First-principles data

r²SCAN molecular dynamics predicts that a primary knock-on aluminum atom in aluminium arsenide (F-43m) (E_PKA = 29.7 eV, one run, T = 0 K, 144 atoms, CN = 4 (As), initial velocity along [-1 0.15 0.55], 46° off the PKA→bonded neighbor vector, impact parameter b = 1.1 Å to As 4.6 Å ahead) has a PKA kinetic energy at t = 3.88 fs of 28.30 eV, a PKA kinetic energy at t = 5.47 fs of 27.10 eV, a PKA kinetic energy at t = 7.1 fs of 25.75 eV, a PKA kinetic energy at t = 11.33 fs of 23.59 eV, a PKA kinetic energy at t = 16.56 fs of 22.60 eV and a PKA kinetic energy at t = 24.2 fs of 12.37 eV.
rev-vdW-DF2 on r²SCAN+rVV10 geometries gives one O2 molecule on suspended monolayer h-BN containing a four-atom pore of one N and its three neighbours, edged by 6 atoms each terminated with one H (remark: r2SCAN+rVV10 missed its lab check on the few such cases measured; partly strain, at r2SCAN+rVV10's lattice constant) a permeation TS energy (gas-phase reference) of 0.87 eV and an energy difference between the permeation transition state and the physisorbed state of 1.00 eV.
PBEsol ΔSCF on HSE06 geometries predicts that a Si atom (bonded to 3 N at 1.74 to 1.82 Å and 1 Si at 2.44 Å; 1.8 Å from the defect's centre; 4.6 Å into the amorphous Si3N4 from the interface at the metal face (0001) of Al0.25Ga0.75N) at an N vacancy (charge +1; 5.3 Å into the amorphous Si3N4 from the interface at the N face (000-1) of Al0.25Ga0.75N) in a stack of Al0.25Ga0.75N capped with Si3N4 on its polar surfaces (remark: atoms' shifts narrowly missed their lab check; one small model of the interface; includes a wider rearrangement of the stack; the frozen core made Si's shifts 12% too large in test molecules) has a ΔE_B(Si 2p) referenced to the average line position inside the a-Si3N4 layer without the defect of -0.68 eV, a Si 2p ΔBE (initial-state part, ref. mean BE inside a-Si3N4 without the defect) of -0.25 eV and a final-state contribution to the Si 2p core-level shift relative to the mean line inside defect-free amorphous Si3N4 of -0.43 eV.
binary-encounter-Bethe (BEB) theory on G0W0 levels//ωB97X-D3(BJ) gives gaseous MnF (name: manganese monofluoride) (remark: not checked against measurements) a 10 eV total electron ionisation (EI) cross-section of 0.252 Å², a 12 eV total electron ionisation (EI) cross-section of 0.498 Å², a 15 eV total electron ionisation (EI) cross-section of 1.04 Å², a 20 eV total electron ionisation (EI) cross-section of 2.09 Å², a 30 eV total electron ionisation (EI) cross-section of 3.44 Å² and a 50 eV total electron ionisation (EI) cross-section of 4.61 Å².
DFT-HSE06 predicts that interstitial Fe near the interface of SiO2 on Si(001) (model 2) (1.5 Å into the Si from interface 1, bonded to 4 O at charge +2, bonded to 6 Si at charge -2) (remark: one site in one model; includes a wider rearrangement of the stack; its rebonding leaves an atom further out short of a bond; the defect moves or rebonds away from this site) has a disproportionation energy U_eff for 2 D^q → D^(q+1) + D^(q−1), q = -1 of 0.24 eV.
r²SCAN+rVV10 gives a surface O atom (bonded to O and 3 Hf; 3.6 Å below the adsorbate-free surface's top heavy atom; one of 2 alike) beside reacted XeF2 (split into Xe (with no bond to the surface) and 2 × F (on Hf)) on amorphous HfO2 with 6.7 F per nm² (coverage 0.84 per nm²) (remark: one small patch, and a learned potential made the glass; the surface is metastable, as it has a lower form; other products may be lower) a r(O-O) of 1.49 Å, an O-Hf bond length (min) of 2.16 Å and a largest bond length d(O–Hf) of 2.75 Å.
transition-state theory on r²SCAN+rVV10 gives a single Mo adatom on the Al(111) surface whose outermost layer is one-quarter Zr (remark: not checked against measurements; the adatom is metastable, as it's lower once it enters or rearranges the surface; functionals disagree on its spin; the added element's arrangement is assumed; only a scale, as the barrier is under 3 kT) a single-path hopping rate in the most favorable direction at 250 °C of 1.5e+11 s⁻¹ and a single-path hopping rate in the most favorable direction at 400 °C of 2.8e+11 s⁻¹.
DFT-HSE06 predicts that Ga-on-Si substitutional defect near the amorphous SiO2/amorphous InGaZnO4 heterointerface (a-SiO2 side, 5.7 Å from interface 2, site with 4 O nearest neighbors) (remark: one site in one model; a metastable level; involves a charge at which the stack's own anions bond to each other; this method missed its lab check; includes rebonding) has a ΔQ (+1/0) of 14.6 amu^½ Å.
DFT-r2SCAN predicts that an O atom (bonded to 2 In and 2 Zn; 2.51 Å from the defect) at interstitial H (charge -1; as H on metal; nearest metals Zn at 1.8 Å, In at 1.9 Å, Ga at 2.6 Å, Ga at 3.0 Å and In at 3.0 Å) in amorphous mixed oxide of indium, gallium and zinc in the atomic proportions 3:2:1 (remark: not checked against measurements; a learned potential made the glass; usually not the lowest form at this charge; without the cell's charged background, about 0.2 eV higher per unit of positive charge; with the core hole its sign may differ) has an initial-state contribution to the O 1s binding energy shift from the average over O atoms in the defect-free film of -0.62 eV and an initial-state O 1s core-level binding energy shift relative to the same atom in the defect-free structure of -0.31 eV.
r²SCAN+rVV10 on rescaled r²SCAN geometries gives C trapped at a vacancy of Si in Ti5Si3 (P63/mcm) (C next to 6 Ti, including the vacancy's formation, C taken from diamond, removed Si referred to the pure element) (remark: not checked against measurements) an E_sol (no ZPE) of 1.86 eV.
DFT-r2SCAN predicts that a Ga atom (bonded to 5 O; 3.71 Å from the defect) at an O vacancy (charge +2; the missing O was bonded to 2 In and 2 Ga; nearest metals In at 2.0 Å, Ga at 2.3 Å, Ga at 2.4 Å, In at 2.5 Å and In at 3.5 Å) in indium gallium oxide (amorphous, 1 In per 2 Ga) (remark: such values missed their lab check; a learned potential made the glass) has a C_Q(⁷¹Ga) of -11.7 MHz and a quadrupole asymmetry parameter η of 0.45.
TASK on r²SCAN geometries predicts that bromine-doped In2O3 (Ia-3) containing 4.8×10²⁰ cm⁻³ of substitutional Br_O (1.04% of that sublattice) (periodic dopants in the neutral charge state, lattice vectors of the r2SCAN-relaxed undoped host, spin-orbit effects omitted) (remark: the same calculation in HSE06 missed its lab check) has a theoretical band gap change of the undoped host at the same electron concentration in a jellium background of -0.025 eV, a blue shift of the absorption edge of the undoped host at the same electron concentration in jellium of 0.746 eV, an electron optical effective mass (undoped host, same electron concentration, jellium background) of 0.344 m₀ and a bare plasma frequency ω_p of the dopant-free host with equally many electrons in jellium of 1.38 eV.
HISS gives an O vacancy near the interface of HfO2 on Si(001) (1.0 Å into the amorphous HfO2 from interface 2, the lower (001) face of Si against HfO2, total charge +1, reaction: H in the O vacancy → the vacancy + H on a nearby anion) (remark: one path at one site in one model; not checked against measurements) an activation energy of the forward reaction of 1.70 eV, a reverse barrier of 0.87 eV and an energy of reaction (final minus initial state) of 0.83 eV.
rev-vdW-DF2 predicts that the reaction Rh(acac)(CO)2* → Rh(acac)(CO)* + CO* on Rh(211) precovered with 7.9 NH per nm² (1.78 nm² cell, acac: acetylacetonate) (remark: this method missed its lab check on clean surfaces' barriers; the barrier may be too high, as the path starts above the reactants' lowest state; the layer rearranges into a higher form than its reference, and a lower one may exist) has a reaction barrier measured from the adsorbed reactant of 0.41 eV and a transition-state energy referenced to the vapor-phase reactant of -1.43 eV.
ωB97M-V//ωB97X-D3(BJ) gives the product complex of the gas-phase abstraction Hf(CH3O)4 + O → Hf(CH3O)3(HCHO) + OH (triplet) (remark: not checked against measurements) an enthalpy relative to the separated reactants at 298 K of -110.6 kJ mol⁻¹.
r²SCAN+rVV10//rev-vdW-DF2 predicts that the reaction H2* → 2 H* on Ru/Si-terminated CsCl-type RuSi(110) precovered with 14.4 Si per nm² (0.97 nm² surface supercell) (remark: the same calculation in rev-vdW-DF2 missed its lab check on clean surfaces' barriers) has a reaction barrier measured from the adsorbed reactant of 0.81 eV and a transition-state energy referenced to the vapor-phase reactant of 0.76 eV.
DFT-HSE06 predicts that V_Ga close to the interface of Al2O3 on the Ga-terminated (001) face of GaAs (0.8 Å deep in GaAs, measured from interface 1 (upper cation-terminated (001) face of GaAs against Al2O3), 2 As + 2 O neighbours) (remark: one site in one model; one charge is only metastable; this method missed its lab check; includes rebonding) has a vertical transition level relative to the valence band maximum of GaAs, q = -2 → -3 of 1.68 eV, an E(q = -3, geometry of q = -2) − E(q = -3, relaxed geometry) of 0.40 eV, a vertical transition level relative to the valence band maximum of GaAs, q = -3 → -2 of 0.90 eV, an E(q = -2, geometry of q = -3) − E(q = -2, relaxed geometry) of 0.38 eV and a ΔQ (-2/-3) of 4.3 amu^½ Å.
HSE06 on r²SCAN+rVV10 geometries predicts that HfO2 + 12.5 at.% Tm (cation basis), orthorhombic Pbca, antipolar, with 3.12% of O sites empty to balance the dopant charge (stress-free, Hf28Tm4O62 SQS supercell, one configuration) (remark: not checked against measurements; 4f levels left out) has a theoretical band gap E_g (counting any defect levels) of 5.5 eV.
RPBE predicts that Ta substituting for Cu at the coincidence interface of Al-terminated θ-CuAl2(001) with O-terminated α-quartz SiO2(0001) (solute coverage 1 atom per 1.08 nm², 3:5 coincidence cell, 15° rotation, SiO2 strained 3.5% and -0.4%) (remark: not checked against measurements; an idealized interface, with no sites tried inside the SiO2; the partner has distorted) has a minimum segregation energy over all sites, relative to a substitutional site in bulk CuAl2 (negative if bound) of -0.90 eV.
LAK on r²SCAN geometries predicts that an In atom (bonded to 6 O; 3.95 Å from the defect) at an O vacancy holding one H (charge -1; as H on metal; the missing O was bonded to 3 In and 1 Ga; nearest metals In at 2.2 Å, In at 2.6 Å, Ga at 2.7 Å, In at 2.8 Å and In at 3.3 Å) in amorphous mixed oxide of indium, gallium and zinc in the atomic proportions 5:1:6 (remark: such values missed their lab check, which had only other elements; a learned potential made the glass; it may ionize in a larger cell; metals trap two of the electrons, and in HSE06 such forms are almost never as stable as charge +1) has a ¹¹⁵In quadrupole coupling C_Q (eQV_zz/h) of -187 MHz.
r²SCAN ΔSCF on r²SCAN+rVV10 geometries predicts that a C atom (in C2H5Zn; bonded to 3 H and C) of the adsorbed product of the step ZnEt2 → ZnEt* + Et* on clean Cu(110) (adsorbate coverage of 0.93 per nm²) (remark: its lab check passed, but had no case like this; the product may have lower forms) has a C 1s binding energy (referenced to the Fermi level, calibrated to one measured line) of 284.25 eV.
DFT-r2SCAN predicts that Mg_Ga + H near the interface of amorphous HfO2 on amorphous InGaZnO4 (depth in a-InGaZnO4 = 3.1 Å, relative to interface 1) (remark: one site in one model; its depth differs with its charge; this method missed its lab check) has a bond length O-H (q = +2) of 0.978 Å, a harmonic O-H stretch wavenumber, charge state +2 of 3486 cm-1, an anharmonic O-H stretch wavenumber, charge state +2 of 3241 cm-1, a harmonic vibrational frequency of the O-D stretch, charge +2 of 2538 cm-1 and an anharmonic fundamental O–²H stretch wavenumber, charge state +2 of 2409 cm-1.
DFT-r2SCAN predicts that O-doped Σ13 (510)[001] symmetric tilt grain boundary in bcc W (W substitutional site, 0.8 Å off the boundary plane, 1 solute/0.77 nm²) (remark: this method missed its lab check; the solute relaxes over 1 Å off that site) has a solute trapping energy relative to an interstitial site in bulk W, negative if trapped of -3.06 eV.
r²SCAN+rVV10 gives Hf0.75Zr0.25O2 in the tetragonal P42/nmc structure with Al replacing 6.25% of the cations, charge-balanced by vacancies on 1.56% of the O sites (stress-free, Hf23Zr7Al2O63 SQS supercell, one configuration) (remark: the tetragonal cell is distorted, and is tetragonal only on average) an ECN of O of 3.1 and a mean bond length around O of 2.104 Å.
optB88-vdW//rev-vdW-DF2 predicts that the reaction HCHO* → CH2* + O* on Ru(0001) precovered with 0.6 cymene per nm² (1.59 nm² cell, cymene: p-cymene) (remark: the same calculation in rev-vdW-DF2 missed its lab check on clean surfaces' barriers) has a reaction barrier measured from the adsorbed reactant of 0.92 eV and a transition-state energy relative to the separately adsorbed products of 1.94 eV.
HSE06 on r²SCAN+rVV10 geometries predicts that the polar Pca2₁ phase of HfO2 with 12.5 cat.% Ti (-2% biaxial strain relative to the polar phase's (001) plane, lowest-energy orientation for this phase, one Hf28Ti4O64 SQS cell) (remark: not checked against measurements) has a theoretical band gap E_g (counting any defect levels) of 4.6 eV.
r²SCAN+rVV10 predicts that the reaction Si-H* + Ti(C5Me5)(OMe)3 → Si-Ti(C5Me5)(OMe)2* + MeOH (ligand exchange on a hydrogen-ended surface) on H/Si(100)-(2×1) with one H at each end of every dimer (1.18 nm² surface cell) (remark: the saddle may be that of another motion) has a TS bond length of the new H-O bond of 1.01 Å, a TS bond length of the new Ti-Si bond of 3.56 Å, a TS bond length of the scissile Si-H bond of 2.19 Å and a TS bond length of the scissile Ti-O bond of 2.09 Å.
r²SCAN+rVV10 predicts that polar orthorhombic (Pca21) ZrO2 with Ca on 6.25% of the cation sites and compensating vacancies on 3.12% of the O sites ((001) epitaxial film, 0% biaxial strain, alloy modeled by one Zr30Ca2O62 SQS) (remark: the polar phase is strongly distorted) has a theoretical density of 5.792 g/cc and an ω_eff of the polar phonons of 266 cm-1.
DFT (LDA) gives polar orthorhombic (Pca21) HfO2 with Mg on 6.25% of the cation sites and compensating vacancies on 3.12% of the O sites ((001) epitaxial film, biaxial strain of -2%, alloy modelled by one Hf30Mg2O62 SQS, spatially uniform switching by oxygen transit through the metal planes, via Pbcm) (remark: the same calculation in r2SCAN+rVV10 missed its lab check; real films switch at far lower fields) an intrinsic switching field from the maximum slope of the energy path, forward of 27.4 MV/cm and an intrinsic coercive field from the maximum slope of the switching path, backward of 17.6 MV/cm.
optB88-vdW on rev-vdW-DF2 geometries gives an ordered monolayer of the phosphonic acid C11H26NO3P (R-PO(OH)2 → RPO3H* + H*, R = 11-aminoundecyl, H* on a surface anion) on bare rutile SnO2(110) (Γ = 3.11 molecules nm⁻², 2/cell) (remark: not checked against measurements; sensitive to the slab's thickness; a proton has passed between the heads, so the equation gives their average form) a monolayer formation energy per molecule from the uncoated substrate and the vapor (negative values favorable) of -4.72 eV.
DFT-HSE06 gives the lanthanum–fluorine complex (LaZr–FO) in zircon (ZrSiO4) (most stable configuration of each charge state) (remark: not checked against measurements) a minimum principal component of the elastic dipole tensor for q = 0 (positive = expansive) of 21.8 eV, a second-largest principal component of the elastic dipole tensor for charge state 0 (positive if the defect expands the lattice) of 23.8 eV and a P_1 in the 0 charge state (elastic dipole principal values ordered P_1 ≥ P_2 ≥ P_3, positive for dilatation of the crystal) of 27.6 eV.
ωB97M-V/SMD//B3LYP-D4 gives the aqueous cleavage of the Si-N bond of SiF2-NH in the ring SiF2NH(SiH2NH) (a cluster model of silicon nitride) by F⁻ (3 further explicit waters, etchant at 1 mol/L, associative path) (remark: this method missed its lab check; no saddle was found, so a constrained structure stands in for it) an electronic energy change from the separated reactants to transition state 3 (Si-N bond dissociation) of -60.5 kJ mol⁻¹.